DFT results

According to the Bethe-Salpeter equation (on r²SCAN's bands), monoclinic LiYO₂ [P2₁/c, monoclinic] has a total oscillator strength per unit volume of the lowest-energy bright exciton of 0.56 per nm³, a ΔEST of 34.2 meV, an oscillator strength of the first bright exciton along its strongest polarization direction of 1.7 per nm³, an Eb^BSE (lowest singlet exciton) of 0.468 eV, a splitting between the lowest singlet and the lowest bright exciton of 0.000 meV and an energy of the first non-dark singlet exciton relative to the lowest singlet of 0.000 meV.

According to the Bethe-Salpeter equation (on r²SCAN's bands), Cs2HgPdCl6 [I4/mmm] has a total oscillator strength per unit volume of the lowest-energy bright exciton of 1.27 per nm³, a ΔEST of 478.1 meV, an oscillator strength of the first bright exciton along its strongest polarization direction of 3.8 per nm³, an Eb^BSE (lowest singlet exciton) of 0.683 eV, a splitting between the lowest singlet and the lowest bright exciton of 412 meV and an energy of the first non-dark singlet exciton relative to the lowest singlet of 412 meV.

According to the Bethe-Salpeter equation (on r²SCAN's bands), AsOCl [P2₁/c, monoclinic] has a total oscillator strength per unit volume of the lowest-energy bright exciton of 3.32 per nm³, an oscillator strength of the first bright exciton along its strongest polarization direction of 10.0 per nm³, an Eb^BSE (lowest singlet exciton) of 0.668 eV and a splitting between the lowest singlet and the lowest bright exciton of 0.000 meV.

According to the Bethe-Salpeter equation (on r²SCAN's bands), ZnZrNb2O8 [P2] has a total oscillator strength per unit volume of the lowest-energy bright exciton of 0.28 per nm³, a ΔEST of 74.6 meV, an oscillator strength of the first bright exciton along its strongest polarization direction of 0.9 per nm³, an Eb^BSE (lowest singlet exciton) of 0.721 eV, a splitting between the lowest singlet and the lowest bright exciton of 0.000 meV and an energy of the first non-dark singlet exciton relative to the lowest singlet of 0.000 meV.